Simulation summary

Crystal; System; Method; Remark; Result
an O vacancy with added 2 F near the interface of SiO2 on the polar faces of Al0.25Ga0.75N; 1.0 Å into the amorphous SiO2 from interface 1, the metal face, (0001), of Al0.25Ga0.75N against SiO2; HSE; "one site in one model; this method missed its lab check"; a_iso (14N, atom with the most spin, q = +1) 32.9 MHz
near-interface O vacancy with added NH, for a-HfO2 on a-In2O3; in the amorphous HfO2, 2.0 Å away from interface 1; HSE; "one site in one model; the passivant doesn't stay bonded at the defect; this method missed its lab check"; a_iso (14N, atom with the most spin, q = +5) 29.6 MHz
substitutional nitrogen (N_O) near the interface in an amorphous HfO2-on-InGaZn4O7 stack, both layers amorphous; 5.5 Å deep in the a-HfO2 layer measured from interface 2, bonded to 4 Hf; HSE; "one site in one model; this method missed its lab check"; a_iso (14N, atom with the most spin, q = +3) 23.8 MHz
V_Al near the interfaces of Si3N4 on polar-terminated Al0.25Ga0.75N; 1.4 Å deep in Al0.25Ga0.75N from interface 2, the N-polar (000-1) face of Al0.25Ga0.75N in contact with Si3N4, 4-fold N coordinated; HSE; "one site in one model; this method missed its lab check"; a_iso (14N, atom with the most spin, q = -1) 35.4 MHz